DFT results

With r²SCAN, we obtain for Y3ZnGa2 (I4/mmm) (ordered, space group I4/mmm, 56% unlike pairs) a density of states within about 0.4 eV of the Fermi energy of 0.520 states/eV per atom and an E − E(P4/mmm ordering) of -5.316 meV atom⁻¹.

With PBEsol, we obtain for NpSi2 (C2/c) (+4.5% equibiaxial strain in (001), other strain components zero) a density of states within about 0.4 eV of the Fermi energy of 2.015 states/eV per atom and an average in-plane stress (σ_xx + σ_yy)/2 (tensile > 0) of 9.465 GPa.

Calculations on PtNi6AgAl8 (Cmmm) with r²SCAN yield a density of states within about 0.4 eV of the Fermi energy of 0.364 states/eV per atom.

With HSE06, we obtain for La8Sb3As2S3 (C2/m) a density of states within about 0.4 eV of the Fermi energy of 0.301 states/eV per atom.

Calculations on Na3NiO2 (P4_2/mnm) (magnetic moments reversed on every other (001) plane) with PBEsol (remark: doubtful: the average over energy may be far from the value at the Fermi level itself, and can even change the other way) yield a density of states within about 0.4 eV of the Fermi energy of 0.473 states/eV per atom.

Calculations on V5Re6Si (Cmmm) with OFR2 yield a density of states within about 0.4 eV of the Fermi energy of 0.464 states/eV per atom.

With PBEsol, we obtain for Mn3CoFe6Ni6 (I4mm) (+3% strain applied along the [001] axis) a density of states within about 0.4 eV of the Fermi energy of 1.206 states/eV per atom, a degree of spin polarisation around E_F of 8.91 %, a maximum spin magnetic moment on a single atom of 2.993 Bohr magnetons, an E(ε) − E(0) of 6.302 meV atom⁻¹ and a uniaxial stress (tension positive) of 6.206 GPa.

Calculations on HfZr2Mg3 (I4/mmm) with optB88-vdW yield a density of states within about 0.4 eV of the Fermi energy of 0.758 states/eV per atom.

Calculations on Au8In3Sn (R3m) with optPBE-vdW yield a density of states within about 0.4 eV of the Fermi energy of 0.455 states/eV per atom.

Calculations on V3Co4Ge2Si2 (Immm) with r²SCAN yield a density of states within about 0.4 eV of the Fermi energy of 0.845 states/eV per atom, a VRH shear modulus G of 98.07 GPa, a Hill-averaged Young's modulus of 254.4 GPa, a Voigt-Reuss-Hill Poisson ratio ν_VRH of 0.297, a polycrystalline longitudinal elastic wave velocity v_l of 6.852 km/s and a polycrystalline shear wave velocity of 3.681 km/s.

With r²SCAN, we obtain for Sc4CuO7 (C2/m) a density of states within about 0.4 eV of the Fermi energy of 0.067 states/eV per atom.

Calculations on Si5Ge6C (Pm) (at 1.5 GPa) with r²SCAN yield a density of states within about 0.4 eV of the Fermi energy of 0.053 states/eV per atom.

Calculations on W3VS8 (P-6m2) with BEEF-vdW yield a density of states within about 0.4 eV of the Fermi energy of 0.140 states/eV per atom, a degree of spin polarisation around E_F of -36.24 % and a maximum spin magnetic moment on a single atom of 0.902 Bohr magnetons.

With PBEsol, we obtain for Ag2Sn2SiGeSe8 (C2) (-1% biaxial strain in the (010) plane) a density of states within about 0.4 eV of the Fermi energy of 0.357 states/eV per atom, an E(ε) − E(0) of 0.224 meV atom⁻¹ and an average in-plane stress (σ_xx + σ_yy)/2 (tensile > 0) of -0.137 GPa.

Calculations on V4AgAuS8 (Cm) (external pressure of 3 GPa) with HLE17 yield a density of states within about 0.4 eV of the Fermi energy of 0.633 states/eV per atom.

Calculations on MnFe14Al (Cmmm) with r²SCAN yield a density of states within about 0.4 eV of the Fermi energy of 0.728 states/eV per atom, a degree of spin polarisation around E_F of -13.81 % and a maximum spin magnetic moment on a single atom of 2.588 Bohr magnetons.

Experiment gives Co2MnGa (L21, Fm-3m) an ordered moment of 3 μB (for Mn). With r²SCAN, we obtain for Co2MnGa (P4/mmm) (ordered, space group P4/mmm, 33% unlike pairs) a density of states within about 0.4 eV of the Fermi energy of 0.862 states/eV per atom, a degree of spin polarisation around E_F of -2.27 %, a maximum spin magnetic moment on a single atom of 3.297 Bohr magnetons and an E − E(Fm-3m ordering) of 53.74 meV atom⁻¹.

Calculations on TiFeCoSi (P4_222) with r²SCAN yield a density of states within about 0.4 eV of the Fermi energy of 0.391 states/eV per atom, a degree of spin polarisation around E_F of 71.75 % and a maximum spin magnetic moment on a single atom of 0.791 Bohr magnetons.

With PBEsol, we obtain for ordered SnSe1.5Te0.5 (P-6m2) a density of states within about 0.4 eV of the Fermi energy of 0.458 states/eV per atom.

Calculations on Ag2PdAu9 (C2/m) with mBEEF yield a density of states within about 0.4 eV of the Fermi energy of 0.300 states/eV per atom.

Calculations on MoAu5 (P2/m) (-0.8% (001) biaxial strain) with r²SCAN yield a density of states within about 0.4 eV of the Fermi energy of 0.491 states/eV per atom and a maximum spin magnetic moment on a single atom of 2.301 Bohr magnetons.

Calculations on ScCrO4 (I41/amd) (spins ferromagnetic) with PBEsol yield a density of states within about 0.4 eV of the Fermi energy of 0.406 states/eV per atom, a degree of spin polarisation around E_F of 89.70 % and a maximum spin magnetic moment on a single atom of 0.881 Bohr magnetons.

With BEEF-vdW, we obtain for PI5 (P4/nmm) (external pressure of 4 GPa) (remark: doubtful) a density of states within about 0.4 eV of the Fermi energy of 0.654 states/eV per atom.

Calculations on Ta3GaC2 (P6_3/mmc) with r²SCAN-L yield a density of states within about 0.4 eV of the Fermi energy of 0.220 states/eV per atom.

Calculations on Pt12Ni2Ru (I4/m) with BEEF-vdW yield a density of states within about 0.4 eV of the Fermi energy of 1.461 states/eV per atom, a degree of spin polarisation around E_F of -11.88 % and a maximum spin magnetic moment on a single atom of 0.679 Bohr magnetons.

With vdW-DF2, we obtain for Zr6CN5 (C2/m) a density of states within about 0.4 eV of the Fermi energy of 0.319 states/eV per atom.

Calculations on Ti2CrCN2 (Fmm2) with r²SCAN+rVV10 yield a density of states within about 0.4 eV of the Fermi energy of 0.276 states/eV per atom and a maximum spin magnetic moment on a single atom of 2.287 Bohr magnetons.

With HSE06, we obtain for Y2Co6Al3B (P-6m2) (-3% strain applied along the [0001] axis) a density of states within about 0.4 eV of the Fermi energy of 0.294 states/eV per atom and a maximum spin magnetic moment on a single atom of 1.758 Bohr magnetons.

Calculations on Y4Au4SiGe3 (Cm) with optB88-vdW yield a density of states within about 0.4 eV of the Fermi energy of 0.432 states/eV per atom.

With PBEsol, we obtain for IrCo2Ni8 (C2/m) (-3% uniaxial strain along [010]) a density of states within about 0.4 eV of the Fermi energy of 1.361 states/eV per atom, a degree of spin polarisation around E_F of -43.21 %, a maximum spin magnetic moment on a single atom of 1.732 Bohr magnetons, an E(ε) − E(0) of 5.148 meV atom⁻¹ and a uniaxial stress (tension positive) of -4.883 GPa.

Calculations on Ru5Co2 (C2/m) (parallel spins) with PBEsol yield a density of states within about 0.4 eV of the Fermi energy of 1.178 states/eV per atom, a degree of spin polarisation around E_F of -17.18 % and a maximum spin magnetic moment on a single atom of 1.519 Bohr magnetons.

Calculations on SmS2 (P2_1/c) with PBEsol yield a density of states within about 0.4 eV of the Fermi energy of 2.360 states/eV per atom, a degree of spin polarisation around E_F of 94.69 % and a maximum spin magnetic moment on a single atom of 5.266 Bohr magnetons.